DFT results

* copper antimony disulfide (Pnma, no. 62), under 3 GPa pressure: hybrid DFT (HSE06) E<sub>onset</sub> (α = 10 μm⁻¹) 2.408 eV, R(589 nm) 34.49 %, n(589 nm) 3.844, extinction coefficient k at 589 nm 0.081, n(193 nm) 2.145, extinction coefficient k at 193 nm 1.764
* Pb<sub>3</sub>ZnSeTe<sub>3</sub> (P3m1, no. 156): TASK E<sub>onset</sub> (α = 10 μm⁻¹) 2.604 eV, R(589 nm) 24.81 %, n(589 nm) 2.982, extinction coefficient k at 589 nm 0.080, n(193 nm) 1.274, extinction coefficient k at 193 nm 1.976
* Pb<sub>5</sub>ZnS<sub>3</sub>Te<sub>3</sub> (P3m1, no. 156): GW (G0W0@r2SCAN) E<sub>onset</sub> (α = 10 μm⁻¹) 1.819 eV, R(589 nm) 48.55 %, n(589 nm) 5.346, extinction coefficient k at 589 nm 1.137, n(193 nm) 1.190, extinction coefficient k at 193 nm 1.847
* tetragonal silver indium selenide, +0.8% uniaxial deformation along [001]: B1WC E<sub>onset</sub> (α = 10 μm⁻¹) 2.207 eV, R(589 nm) 24.67 %, n(589 nm) 2.908, extinction coefficient k at 589 nm 0.412, n(193 nm) 2.343, extinction coefficient k at 193 nm 1.487; vs experimental value: unstrained AgInSe2 (chalcopyrite, I-42d): refractive index 2.62 (at 10600 nm)
* NaLi<sub>2</sub>MoO<sub>4</sub> (sodium lithium molybdenum oxide) (P-42c, no. 112): hybrid DFT (HSE06) E<sub>onset</sub> (α = 10 μm⁻¹) 6.099 eV, R(589 nm) 10.12 %, n(589 nm) 1.933, extinction coefficient k at 589 nm 0.000, n(193 nm) 2.626, extinction coefficient k at 193 nm 0.607
* ordered CaCd<sub>0.5</sub>Zn<sub>0.5</sub>Se<sub>2</sub> (Pmm2, no. 25): DFT (r2SCAN) E<sub>onset</sub> (α = 10 μm⁻¹) 3.302 eV, R(589 nm) 18.83 %, n(589 nm) 2.533, extinction coefficient k at 589 nm 0.010, n(193 nm) 1.718, extinction coefficient k at 193 nm 1.334
* zinc oxide (P3m1, no. 156): DFT-PBEsol E<sub>onset</sub> (α = 10 μm⁻¹) 2.518 eV, R(589 nm) 13.90 %, n(589 nm) 2.084, extinction coefficient k at 589 nm 0.413, n(193 nm) 2.063, extinction coefficient k at 193 nm 0.620; vs experimental value: ZnO (zincite, P63mc): refractive index 2.013 (at 589 nm)
* TlCuSe (thallium copper selenide) (P6<sub>3</sub>/mmc, no. 194), lattice fixed to that of KCuSe: hybrid DFT (HSE06) E<sub>onset</sub> (α = 10 μm⁻¹) 2.127 eV, R(589 nm) 35.38 %, n(589 nm) 3.881, extinction coefficient k at 589 nm 0.448, n(193 nm) 1.647, extinction coefficient k at 193 nm 2.181
* In<sub>3</sub>PAsSb (Pm, no. 6), -3.6% strain along [100], no Poisson relaxation: SCAN E<sub>onset</sub> (α = 10 μm⁻¹) 1.694 eV, R(589 nm) 38.92 %, n(589 nm) 4.009, n(193 nm) 1.051, extinction coefficient k at 193 nm 2.382
* CdSc<sub>2</sub>SnO<sub>6</sub> (cadmium scandium tin oxide) (R3, no. 146), +0.5% uniaxial deformation along [0001]: DFT (r2SCAN) E<sub>onset</sub> (α = 10 μm⁻¹) 4.481 eV, R(589 nm) 12.79 %, n(589 nm) 2.114, extinction coefficient k at 589 nm 0.000, n(193 nm) 2.495, extinction coefficient k at 193 nm 1.317
* downeyite (selenium dioxide), -3.6% strain along [100], no Poisson relaxation: r2SCAN+D3(BJ) E<sub>onset</sub> (α = 10 μm⁻¹) 4.350 eV, R(589 nm) 13.76 %, n(589 nm) 2.179, extinction coefficient k at 589 nm 0.000, n(193 nm) 2.015, extinction coefficient k at 193 nm 1.299; vs experimental value: unstrained SeO2 (P42/mbc): refractive index 1.76 (at 589 nm)
* Rb3SF (Pm-3m): GW (G0W0@r2SCAN) E<sub>onset</sub> (α = 10 μm⁻¹) 4.927 eV, R(589 nm) 7.402 %, n(589 nm) 1.748, extinction coefficient k at 589 nm 0.000, n(193 nm) 2.240, extinction coefficient k at 193 nm 1.139